Simulation summary

Crystal; Space group; System; Theory; Remark; Result; measured
GaAlS3; C2/m; (001) surface, 13.8 Å film; DFT-PBE; -; surface formation energy 0.57 J m⁻²; -
Br1 P1 Zn2; P3m1, trigonal; -; PBE+D3(BJ); without LO-TO splitting; ω_max(Γ) 354 cm^-1; -
As2 Te3; C2/m, monoclinic; ultrathin sheet, 1L nanosheet; CHGNet 0.3.0+D3(BJ) (machine-learned potential); -; energy of cleavage 0.54 J m⁻²; -
Al2 In1 Sb3; I-4m2, tetragonal; (1 0 0)-oriented surface, film 11.1 angstroms in thickness; DFT (r2SCAN); -; ionisation energy 4.93 eV; -
C1 Si5; P3m1, trigonal; neutral missing Si atom (v_{Si}) (site 2 of 5), in the silicon-rich limit, using a cell of 24 atoms; SCAN; doubtful: it includes the strain energy of another functional's geometry; formation enthalpy 2.66 eV; -
Bi2 Ge1 S2 Te2; R3m, rhombohedral; ultrathin sheet, 2-layer stack; r2SCAN+rVV10; doubtful; ionisation energy 5.39 eV; -
Cu2ZnSnS4; I-4; In substituting for Zn, 1 in 4; DFT-PBEsol; -; substitution energy 1.03 eV; -
costibite CoSbS; Pmn21, orthorhombic; (1 0 0)-oriented surface, film 8.9 angstroms in thickness; DFT-PBEsol; -; surface formation energy 1.28 J m⁻²; -
Al2CoCu; P4/mmm; (110) surface, 6.0 Å film; DFT (r2SCAN); -; vacuum work function 4.79 eV; -
As1 Ga1; -; (1 1 0)-oriented surface, film 12.2 angstroms in thickness; DFT-PBE; -; surface formation energy 0.57 J m⁻²; surface energy = 0.86 J/m² (zinc-blende, (110) face)
cubic RbBH4; F-43m; (001) surface, 7.0 Å film; hybrid DFT (HSE06); -; ionisation energy 7.53 eV; -
B4 Cr3 Mo1; Amm2, orthorhombic; -; MACE-MPA-0 (machine-learned potential); -; formation enthalpy -0.49 eV/atom; -